DFT results

Within optB88-vdW, a neutral selenium vacancy (V_Se) (site 2 of 3) in Ca4MgSe5 (#166) (40-atom simulation cell, with respect to the elemental phases) (remark: doubtful: it includes the strain energy of another functional's geometry) is found to have a defect formation energy of 4.87 eV.
A neutral rhodium vacancy (V_Rh) in IrRh (#123) (iridium-rich, 32 atoms/cell) was studied in DFT-PBEsol, where its defect formation energy equals 2.21 eV.
A neutral copper vacancy (V_Cu) (4-fold site) in Sr2PdCu3Sn4 (#115) (30-atom simulation cell, with respect to the elemental phases) was studied in PET-OMat-S (machine-learned potential), where its defect formation energy equals 0.48 eV.
Within DFT-HSE06, a neutral lead-on-selenium antisite (Pb_Se) (next to 2 Cd and 4 Sn) in PbCdSn2Se4 (#47) (32-atom simulation cell, with respect to the elemental phases) (remark: doubtful: it includes the strain energy of another functional's geometry) is found to have a defect formation energy of 2.30 eV.
A neutral tantalum vacancy (V_Ta) in TaFe4Au (#216) (24-atom simulation cell, with respect to the elemental phases) was studied in DFT-r2SCAN, where its defect formation energy equals 2.59 eV.
Within MS-B86bl, a neutral yttrium-on-calcium antisite (Y_Ca) in Ca2YAu3 (#65) (24-atom simulation cell, with respect to the elemental phases) (remark: doubtful: it includes the strain energy of another functional's geometry) is found to have a defect formation energy of -0.48 eV.
Within DFT-PBEsol, the neutral hydrogen interstitial (H_i) in Hf6O (#162) (hafnium-rich, 28 atoms/cell) is found to have a defect formation energy of -0.55 eV.
Within DFT-r2SCAN, a neutral Ni-on-Pd antisite in RhPdNiAl (F-43m) (32-atom cell, from the pure elements) is found to have a defect formation energy of 0.32 eV.
Within r2SCAN+D4, a neutral Hg vacancy (site 2 of 3) in CdHgSe2 (P3m1) (36-atom cell, from the pure elements) is found to have a defect formation energy of 2.51 eV.
A neutral Br vacancy (4-fold site) in Na2CdBr4 (Cmmm) (28-atom cell, from the pure elements) was studied in BEEF-vdW (remark: doubtful: it includes the strain energy of another functional's geometry), where its defect formation energy equals 3.23 eV.
A neutral gallium vacancy (V_Ga) in ordered BaGa0.5Al0.5 (#160) (28-atom simulation cell, with respect to the elemental phases) was studied in DFT-PBEsol, where its defect formation energy equals 2.12 eV.
Within DFT-HSE06, a neutral P vacancy (site 3 of 8) in In3GaAl4P8 (P3m1) (48-atom cell, from the pure elements) (remark: doubtful: it includes the strain energy of another functional's geometry) is found to have a defect formation energy of 2.91 eV.
A neutral silver vacancy (V_Ag) (site 2 of 3) in Ba2Ag4SnGe3 (#115) (40-atom simulation cell, with respect to the elemental phases) was studied in DFT-HSE06 (remark: doubtful: it includes the strain energy of another functional's geometry), where its defect formation energy equals 1.28 eV.
Within DFT-PBEsol, a neutral platinum-on-zirconium antisite (Pt_Zr) (4-fold site) in Zr6PtGe2 (#157) (27-atom simulation cell, with respect to the elemental phases) is found to have a defect formation energy of -0.41 eV.
Within DFT (LDA), a neutral oxygen vacancy (V_O) (site 2 of 4) in NaScAs2O7 (#5) (33-atom simulation cell, with respect to the elemental phases) (remark: doubtful: it includes the strain energy of another functional's geometry) is found to have a defect formation energy of 2.46 eV.
A neutral carbon vacancy (V_C) (site 1 of 4) in SnSi3C2Ge2 (#156) (48-atom simulation cell, with respect to the elemental phases) was studied in rMS-RPBEl (remark: doubtful: it includes the strain energy of another functional's geometry), where its defect formation energy equals 0.21 eV.